monoclinic HfO₂ with a fluorinated (001) face carrying bridging fluorine at an areal density of 7.6 nm⁻², N atom (bonded to 2 C, and to Hf of the surface) of intact adsorbed pyridine, adsorption density 0.95 nm⁻² by r²SCAN+rVV10 (remark: one of several forms of this termination; the surface is metastable, as it has a lower form) → nitrogen–carbon bond length 1.34 Å, N–Hf bond length to the surface 2.36 Å, height relative to the topmost heavy atom of the surface before adsorption 1.1 Å
hexagonal 4H-SiC(112̄0), initially bare, with Cl adsorbed at 14.9 per nm², 1.07 nm² surface cell by HSE06//r²SCAN+rVV10 (remark: a rebuilt layer, which a real surface needn't reach; r2SCAN+rVV10 missed its lab check on level shifts) → valence band maximum of the slab's upper half relative to vacuum -6.69 eV, local LUMO energy in the slab's upper half (vacuum level as zero) -4.00 eV
NH₃-promoted aqueous hydrolysis of the Si-Si bond of SiH(SiH₃)F-SiH₃ (Si cluster model), explicit solvation by 3 further H2O, 1 mol dm⁻³ etchant, by an associative mechanism by ωB97M-V/C-PCM//B3LYP-D4 (remark: this method missed its lab check) → free energy of activation ΔG_act (25 °C, max. rise from reactants or any prior minimum) 50.9 kJ/mol, base-10 logarithm of the per-bond Eyring rate in s⁻¹ at 25 °C and an etchant concentration of 1 mol L⁻¹ 3.9
CuAu-I ordered In₀.₅Ga₀.₅As (space group No. 115), H-H pair (Hᵢ–Hᵢ), In and Ga in alternate (001) planes (the real alloy is mostly random), charge 0, Cs symmetry, local vibrational mode: the 3rd highest of 4, mainly a rattling of the whole H2 molecule by RPBE at r²SCAN's lattice → harmonic frequency calculated in the 64-atom host supercell with one k-point 625 1/cm
PH₃ on AlN(101̄0) with every top Al capped by one NH₂ and every top N capped by one H, 1.08 intact molecules per nm² by r²SCAN+rVV10 → closest nonbonded contact between adsorbate P and surface N 3.33 Å, largest P-H bond length change, adsorbed minus free molecule 0.005 Å
cobalt disilicide (CoSi₂) (space group No. 225), randomly placed Co atoms on Si sites, defect site fraction 12.1/100 overall, 18% on Si sites, spin-polarized with FM initial guess by LDA on PBEsol geometries → site-averaged absolute magnetic moment 0.12 μB, largest local magnetic moment magnitude 1.21 μB
wurtzite beryllium oxide, P incorporated on the O sublattice, charge-neutral, 1 unpaired spin by PBEsol (partly with r²SCAN force constants) + T-matrix (remark: not checked against measurements; leaves out scattering by the defect's spin or reorientation; the change in the bonds probably reaches beyond the atoms calculated; from a small supercell, whose images affect the defect strongly; rough, as an atom is too loosely held to be harmonic) → lowest resonant phonon-scattering frequency, sharp or broad, from the scattering phase shifts 0.89 THz
CHCHCHCHC* → CHCHC* + C₂H₂* on the Si-terminated ZrSi₂(021) surface (c < a < b) by harmonic transition-state theory on RPBE//rev-vdW-DF2 → log10(k_f/s⁻¹) at 200 °C 2.1, log10(k_f/s⁻¹) at 300 °C 3.9, log10(k_f/s⁻¹) at 400 °C 5.1, log₁₀(k_−1/s⁻¹), reverse step, per site with θ = 1 for each reacting adsorbate, T = 300 °C 1.3
beta-silicon nitride, vanadium incorporated on the Si sublattice, charge -1, spin 1, about Cs symmetry, nucleus: N with 2 Si at 1.69 Å and 1 V at 1.94 Å, 1.94 Å from the atom with the most spin by DD-PBE0 on HSE06 geometries (remark: the sign means little, as η is near 1) → C_Q(¹⁴N) -1.41 MHz
GaN(0001) with three quarters of the topmost Ga atoms bearing OH and the remaining quarter bearing H₂O, reaction O-H* + ZnEt2 → O-ZnEt* + C2H6 (first ligand exchange), 1.05 nm² surface cell by ωB97M-V//r²SCAN+rVV10 (remark: not checked against measurements; the polar slab has an unscreened field) → E_ads of the unreacted molecule (negative = bound) -0.60 eV
gaseous TaHF2, name: difluorohydridotantalum by binary-encounter-Bethe (BEB) theory on G0W0 levels//ωB97X-D3(BJ) (remark: not checked against measurements; a ground state's spin is unsure) → maximum total electron-impact ionization cross section 7.80 Å², electron energy at the peak of the ionisation cross section 85 eV
the gas-phase dissociative electron attachment e⁻ + GaMe2(iPr-amd) → GaMe(iPr-amd)⁻ + CH3, iPr-amd: N,N'-diisopropylacetamidinato by ωB97M-V//ωB97X-D3(BJ) (remark: not checked against measurements) → thermodynamic threshold (T = 0 K) 2.46 eV
a-InGaZnO (In:Ga:Zn = 1:4:1), O atom (bonded to 1 In and 2 Ga; 3.04 Å from the defect) at interstitial H (charge -1; as a hydroxyl; nearest metals Ga at 2.5 Å, In at 2.7 Å, In at 2.8 Å, In at 3.2 Å and Ga at 3.2 Å) by LAK on r²SCAN geometries (remark: such values missed their lab check; a learned potential made the glass; metals trap two of the electrons, and in HSE06 such forms are almost never as stable as charge +1) → ¹⁷O quadrupolar coupling constant C_Q 5.42 MHz
As2Se3 (space group C2/m), interstitial Al by DD-RSH-CAM + a hydrogenic model with r²SCAN's band mass (remark: a lower state may be missing; this method missed its lab check) → (+1/0) level relative to the valence band maximum 0.94 eV, (+1/0) level's depth below the conduction band minimum 0.00 eV
Si vacancy near the interface between SiO₂ and relaxed Si₀.₅Ge₀.₅(001), d_int = 3.3 Å in Si₀.₅Ge₀.₅ (interface #2), 1NN shell: 2 Ge, 2 Si by r2SCAN (remark: one site in one model; one charge is only metastable; a nearby site is lower; a lower state of another sort isn't counted; includes a wider rearrangement of the stack; the same calculation in HSE06 missed its lab check) → +1/0 trap level above the Si₀.₅Ge₀.₅ valence band edge -0.22 eV
ScI₃ adsorbate on the Al₃Sc(111) slab with mixed Al–Sc termination and a pre-existing adlayer of 3.4 CH₃CH(CH₂)CH₃ units per nm², surface cell area 1.16 nm² by rev-vdW-DF2 (remark: this method missed its lab check on clean surfaces; the layer rearranges into a higher form than its reference, and a lower one may exist) → energy of adsorption (negative = exothermic) -1.14 eV, E_ads − E_ads(clean surface), positive if weaker 2.46 eV
SiH₂I₂* dissociation to SiHI₂* + H* on the Ti₅Si₃(0001) surface exposing both Si and Ti by rev-vdW-DF2 (remark: this method missed its lab check; the program warned about an electronic state; the barrier may be too low, as DFT didn't follow the whole path; it probably has a faster way to split) → E_TS relative to the gas-phase reactant -2.73 eV
monoclinic zirconia, Cl incorporated on the O sublattice, 3-coordinate O site, mean O–Zr bond length 2.09 Å, spin-only moments 0 μB (charge +3) and 1 μB (charge +2), charge +2 in a higher-lying local minimum by HISS (remark: it has rearranged away from the named sites; the same atoms are lower as another defect; one charge is never the lowest (negative U); such values missed their lab check) → lattice relaxation energy in charge state +2, starting from the relaxed structure of charge state +3 3.87 eV
intermediate in the aqueous oxidation of the Si-Si bond of Si(OH)3-SiH2OH (a cluster model of silicon) by peracetic acid, 3 further explicit waters, etchant at 1 mol/L, multistep oxidation; at this point: with the bond whole by B3LYP-D4/C-PCM → length of the Si–Si bond to the leaving group 2.346 Å
B-for-Si substitution at the (Si2O)≡Si• dangling-bond site near HfSiO₄ on Si(001), interface 1 (HfSiO₄ on the upper Si(001) face), 0.7 Å into the Si by HISS (remark: one site in one model; shallow levels aren't counted; a nearby site is lower; a lower state of another sort isn't counted; includes a wider rearrangement of the stack; the carrier is trapped on other atoms nearby) → stable charge state q for E_F = E_V (Si) 1 e, q at E_F = E_CBM of Si 0.00 e
single Sb adatom on clean Si(100)-p(2×2) with buckled dimers by rev-vdW-DF2 (remark: the same calculation in r2SCAN+rVV10 missed its lab check on barriers; the search for paths was incomplete; the adatom is metastable, as it's lower once it enters or rearranges the surface) → E_d (hopping, easiest direction) 0.368 eV
a-InGaZnO (In:Ga:Zn = 2:1:1), O atom (neighbours Ga at 1.92 Å (which has 5 O), Ga at 1.98 Å (5 O), Zn at 2.04 Å (4 O), In at 2.29 Å (6 O)), quenched, defect-free, sample ID 8, 1 eV broadening applied, energy calibrant: measured ZnO peak by r²SCAN with half a core hole (remark: not checked against measurements; a learned potential made the glass) → O K-edge absorption intensity at the top of peak 1 of 4 (as a cross section) 1.30 Mb, absolute height of the 2nd of 4 peaks in the oxygen K-edge absorption spectrum 0.80 Mb, oxygen K-edge X-ray absorption cross section at peak 3 of 4 0.74 Mb, O K-edge XAS intensity at the top of peak 4 of 4 (as a cross section) 0.69 Mb
isolated Cl adatom on single-layer MoSe₂ by transition-state theory on rev-vdW-DF2 with r²SCAN+rVV10's prefactor (remark: the same calculation in r2SCAN+rVV10 missed its lab check on barriers; only a scale, as the barrier is under 3 kT) → jump rate per path along the easiest diffusion direction at 250 °C 5.9e+10 s⁻¹, jump rate per path along the easiest diffusion direction at 400 °C 1.1e+11 s⁻¹
single Cl adatom on clean NiAl(110) by transition-state theory on r²SCAN+rVV10 (remark: this method missed its lab check on barriers; only a scale, as the barrier is under 3 kT) → surface-diffusion hop rate per path, second-lowest-barrier direction, 250 °C 2.2e+11 s⁻¹, surface-diffusion hop rate per path, second-lowest-barrier direction, 400 °C 4.2e+11 s⁻¹
ferroelectric o-phase (Pca21) Hf₀.₅Zr₀.₅O₂ (001) layer between two grounded N-terminated TiN (111) contacts, 8 cation planes thick, ordered alloy, rock-salt TiN strained to fit the film, abrupt single-domain model, polarization counted from cubic fluorite, with 1/2 O added and 1/2 H added for each outermost cation at its top interface by RPBE on r²SCAN+rVV10 geometries (remark: not checked against measurements; an electrode reconstructed) → Φ_Bn(P↑) − Φ_Bn(P↓), averaged over both interfaces -1.47 eV, ΔE (P_up state minus P_down state) -0.45 J m⁻²
amorphous ternary oxide containing gallium and zinc in a mole ratio of 1 to 1, Ga atom (bonded to 4 O; 3.11 Å from the defect) at interstitial H (charge -1; as H on metal; nearest metals Zn at 1.6 Å, Zn at 1.8 Å, Ga at 3.1 Å, Ga at 3.2 Å and Zn at 3.3 Å) by LAK on r²SCAN geometries (remark: such values missed their lab check; a learned potential made the glass; usually not the lowest form at this charge) → nuclear quadrupole coupling constant C_Q of ⁷¹Ga 13.7 MHz
ordered Hf₀.₅Zr₀.₅O₂ (space group No. 7), La incorporated on the Hf sublattice, overall spin moment 2 μB when the defect charge is +1, 1 μB when it is 0 by DD-r²SCAN (remark: the same atoms are lower as another defect; such values missed their lab check) → effective harmonic phonon energy of the q = +1 potential energy curve in the +1/0 configuration coordinate diagram 27 meV, lattice relaxation energy in charge state 0, starting from the relaxed structure of charge state +1 1.41 eV, Huang–Rhys factor on the q = 0 potential energy surface, starting from the q = +1 structure 42, effective harmonic phonon energy of the q = 0 potential energy curve in the +1/0 configuration coordinate diagram 29 meV, FWHM at 0 K of the luminescence from electron capture by a centre of charge +1 0.57 eV
Al2O3 on GaN(0001), Ga atom (bonded to 3 N at 1.85 to 1.87 Å; 2.4 Å from the defect's centre; 1.8 Å into the GaN from the interface at the N face (000-1) of GaN) at an N vacancy (charge +3; 0.9 Å into the GaN from the interface at the N face (000-1) of GaN) in a stack by r²SCAN ΔSCF on HSE06 geometries (remark: atoms' shifts narrowly missed their lab check; one small model of the interface; the glass has partly ordered; a final state kept from drawing electrons into an empty level) → ΔBE(Ga 2p) vs. the interior average of defect-free GaN 1.97 eV
pristine W(110), C atom (in C2H6N; bonded to 3 H and N; one of 4 alike) of the adsorbed product of the step Ti(NMe2)3* → Ti(NMe2)2* + NMe2* (earlier: Ti(NMe2)4 dissociates at its bond to NMe2), adsorption density 0.88 nm⁻² by r²SCAN+rVV10 (remark: the product may have lower forms) → carbon–hydrogen bond length 1.10 Å, carbon–nitrogen bond length 1.47 Å, height relative to the topmost heavy atom of the surface before adsorption 2.7 Å
Al2=O• dangling bond near the a-Al₂O₃/1L MoS₂ interface, 2.1 Å into the amorphous Al2O3 from interface 2, total charge 0, reaction: O-H → bare O + H on a nearby anion by RPBE (remark: one path at one site in one model; not checked against measurements) → E_a (forward) 1.39 eV, reverse activation energy 0.54 eV, reaction energy 0.85 eV
short-circuited W(110)/wurtzite AlN(0001)/W(110) capacitor, 8 cation planes thick, bcc W strained to fit the film, abrupt single-domain model, polarized from bottom to top, with one N vacancy in the outermost layer at the bottom interface, one per 42 Å², neutral cell by RPBE on r²SCAN+rVV10 geometries (remark: not checked against measurements) → VFE (uncorrected, relative to N₂ at 0 K) 2.32 eV
reaction IrCp(CO)2* → Ir(CO)2* + (Cp)* on Ir(111) precovered with 5.0 O per nm², surface cell area 1.61 nm² by harmonic transition-state theory on optB88-vdW//rev-vdW-DF2 (remark: the same calculation in rev-vdW-DF2 missed its lab check on clean surfaces' barriers; DFT didn't follow the whole path; may be too fast, as any rise to the separated fragments isn't counted) → base-10 logarithm of the reaction probability per incident gas molecule at 300 °C, if not blocked by the layer 0.0